- MnCoFe (Pnma), +2% strain applied along the [010] axis: r2SCAN V/N 10.1 A^3/atom
- P (Pa3̄), pressure: 6 GPa: r2SCAN (remark: doubtful) density of electronic states g(E) within roughly 0.4 eV on either side of the Fermi level 0.303 states/eV per atom